Computed values

Formula; Space group; Case; Theory; Remark; Defect formation enthalpy ΔH_f [eV]
Ni2YZn3; P6/mmm, hexagonal; Zn_Y⁰ center, 36-atom supercell, referenced to the pure elements; MS1; doubtful: it includes the strain energy of another functional's geometry; 2.74
MgCd5ZnTe7; R3m; neutral Te vacancy (site 7 of 7), 42-atom cell, from the pure elements; DFT-HSE06; -; 2.98
CuAuSn; F-43m; neutral Sn vacancy, 24-atom cell, from the pure elements; DFT-HSE06; doubtful: it includes the strain energy of another functional's geometry; 1.58
Pb4S2SeTe; Pm; neutral S-on-Se antisite, 32-atom cell, from the pure elements; DFT-HSE06; doubtful: it includes the strain energy of another functional's geometry; 0.17
Mg3RhAg; Cmcm; neutral C interstitial, 30-atom cell, from the pure elements; SCAN+rVV10; doubtful: it includes the strain energy of another functional's geometry; 1.52
Cd2Li2PSb; R3m, rhombohedral; Li_Cd⁰ center (next to 6 Li, 3 P and 1 Sb), 24-atom supercell, referenced to the pure elements; DFT-PBEsol; -; -0.65
BrC2CsN2Ni; I4/mmm, tetragonal; C_N⁰ center, 28-atom supercell, referenced to the pure elements; DFT-r2SCAN; -; 3.47
AgCu2Sc4Zn; R-3m, rhombohedral; Zn_Ag⁰ center, 32-atom supercell, referenced to the pure elements; MACE-MPA-0 (machine-learned potential); -; -0.21
InGa7P2As6; P1; neutral Ga vacancy (site 5 of 7), 32-atom cell, from the pure elements; PET-MAD-S 1.6 (machine-learned potential); -; 4.08
B4Ir5La2; Fmmm, orthorhombic; V_Ir⁰ center (site 1 of 3), 33-atom supercell, referenced to the pure elements; optB86b-vdW; doubtful: it includes the strain energy of another functional's geometry; 3.62
AsGeSc4Te2; P2/m, monoclinic; V_Sc⁰ center (next to 2 As, 1 Ge and 3 Te), 32-atom supercell, referenced to the pure elements; SOGGA11; doubtful: it includes the strain energy of another functional's geometry; 3.61
Mo3Se6Te2W; Pm, monoclinic; V_Te⁰ center (next to 2 Mo and 1 W), 24-atom supercell, referenced to the pure elements; DFT-HSE06; doubtful: it includes the strain energy of another functional's geometry; 2.41
AlFe8Ti3; P3m1, trigonal; Al_Fe⁰ center (site 2 of 4), 36-atom supercell, referenced to the pure elements; SevenNet-0 (machine-learned potential); -; -0.20
La3Ag3Zn8; C2/m; neutral La vacancy (site 2 of 2), 28-atom cell, from the pure elements; DFT-r2SCAN; -; 3.20
AsIn2Sb; Pm, monoclinic; V_In⁰ center (site 3 of 6), 24-atom supercell, referenced to the pure elements; DFT-PBEsol; -; 2.25
Ca4NPd2; I4/mmm, tetragonal; O_i⁰ center, 35-atom supercell, referenced to the pure elements; DFT-PBEsol; -; -3.69
C5MoNb2W2; P3m1, trigonal; W_Mo⁰ center, 40-atom supercell, referenced to the pure elements; PET-MAD-S 1.6 (machine-learned potential); -; -0.05
Al2GaInP4; Pmm2, orthorhombic; In_Al⁰ center, 64-atom supercell, referenced to the pure elements; MACE-MPA-0 (machine-learned potential); -; 0.92
Al7Cr; Fm-3m, cubic; V_Al⁰ center (next to 10 Al and 2 Cr), supercell size: 32 atoms, chemical potential limit: Al-rich; DFT-r2SCAN; doubtful; 1.02
NbTa3W4; Pmmm, orthorhombic; V_Ta⁰ center (site 2 of 2), 32-atom supercell, referenced to the pure elements; PET-OMAD-S (machine-learned potential); -; 4.77
TiBiSe2; P-6m2; neutral Ti-on-Bi antisite, 36-atom cell, from the pure elements; DFT-PBEsol; doubtful; -0.30
PdRh2; P-3m1, trigonal; B_i⁰ center, supercell size: 27 atoms, chemical potential limit: Pd-rich; MACE-MPA-0 (machine-learned potential); -; -0.47
As3Nb8P5; Cmm2, orthorhombic; V_P⁰ center (site 2 of 3), 32-atom supercell, referenced to the pure elements; DFT-r2SCAN; -; 4.49
Sc2Ag3; I4/mmm; neutral Sc vacancy, 25-atom cell, Sc-rich; OFR2; doubtful: it includes the strain energy of another functional's geometry; 2.28
Al2C4Ta3Zr3; P3m1, trigonal; V_Zr⁰ center (site 1 of 3), 36-atom supercell, referenced to the pure elements; DFT-PBEsol; -; 5.22
Zr7C2N5; C2/m; neutral N vacancy (site 1 of 3), 42-atom cell, from the pure elements; SevenNet-l3i5 (machine-learned potential); -; 2.88
FeGa3Mg2; P63/mmc, hexagonal; Ga_Fe⁰ center, 36-atom supercell, referenced to the pure elements; DFT-r2SCAN; -; 0.07
NbW3S7Te; P3m1; neutral Nb interstitial, 36-atom cell, from the pure elements; DFT (LDA); doubtful: it includes the strain energy of another functional's geometry; 2.36
AlGa3In4Sb8; Pm, monoclinic; In_Ga⁰ center (site 2 of 3), 32-atom supercell, referenced to the pure elements; DFT-PBEsol; -; 0.12
MgO6Sn4Zn; -; Zn_Sn⁰ center (site 2 of 4) in a sheet, 36-atom supercell, referenced to the pure elements; DFT-HSE06; -; 0.07
S4Sb6Se2Te3; -; Sb_S⁰ center (site 3 of 4) in a sheet, 30-atom supercell, referenced to the pure elements; DFT (LDA); doubtful: it includes the strain energy of another functional's geometry; 1.12
MoTi4; P-1, triclinic; V_Ti⁰ center (next to 4 Mo and 10 Ti), supercell size: 30 atoms, chemical potential limit: Ti-rich; DFT-r2SCAN; -; 0.70